HfTiCSi [Pmn21], (100) surface, 6.1 Å film by GGA-PBE → electron work function 3.15 eV
ordered Hg0.5Zn0.5S [P3m1, no. 156], Ga_Hg (site 3 of 3), 1 out of 9 by GGA-PBEsol → a-axis length 3.928 Å, c 19.79 Å, lattice volume change on a per-atom basis -0.837 %
HfSnO4 [Cmmm], (100) surface, 6.7 Å film by HSE06@PBE → electron affinity (EA) 5.39 eV
Ba2HfZrO6 [P4/mmm], neutral O vacancy (next to 2 Hf), 30-atom cell, from the pure elements by r²SCAN (remark: doubtful: it includes the strain energy of another functional's geometry) → defect formation enthalpy ΔHf 7.09 eV
CrOCl [Pmmn, no. 59], nanosheet, 1-layer by r²SCAN → electron affinity (EA) 4.92 eV
NiPd(11-20) slab [R-3m, no. 166], 9.3 Å thin film by GGA-PBE → electron work function 4.35 eV
In4Ag3 [Amm2, no. 38] by AM05 (remark: doubtful: it includes the strain energy of another functional's geometry) → formation energy -0.01 eV per atom
HfZrS4 [P21/c], (010) surface, 6.3 Å film by GGA-PBEsol → surface energy 0.49 J/m2
Mo3TlSe3 [P63/m], (0001) surface, 6.7 Å film by WC (remark: doubtful: it includes the strain energy of another functional's geometry) → surface energy 1.10 J/m2
GaAlIn6P8 [P1, no. 1] by WC → harmonic average of the effective mass of holes over crystal directions 0.162 m0
GeSn2S3Se3 [Cm, no. 8] by r2SCAN+rVV10 → a-axis length 19.07 Å, unit-cell parameter b 3.671 Å, c 6.063 Å, crystal density 5.033 g/cc, mean nearest-neighbour (NN) spacing 2.548 Å, lattice angle β of the conventional cell 90.33 degrees
CuAl [P4/mmm, no. 123] by GGA-PBE → average DOS within approximately ±0.2 eV of the Fermi level 0.320 states/eV per atom, ⟨vF⟩ 9.929 10⁵ m/s
Al3GaSb2As2 [Pm, no. 6], neutral V_Sb (site 1 of 2), supercell size: 32 atoms by r²SCAN → net magnetic moment of the simulation cell (spin only) 0.999 Bohr magnetons, maximum site-projected spin moment 0.207 Bohr magnetons
Al4In4As3Sb5 [Cm, no. 8], neutral In_Sb (site 3 of 5), relative to the pure elements, supercell of 48 atoms by GGA-PBEsol → defect formation enthalpy ΔHf 2.20 eV
FeNbSb(110) slab [F-43m, no. 216], 4.2 Å thin film by PBEsol+U (remark: doubtful) → electron work function 4.17 eV
Al5Ni2 [I4/mmm, no. 139] by r²SCAN (remark: doubtful: it includes the strain energy of another functional's geometry) → formation energy -0.39 eV per atom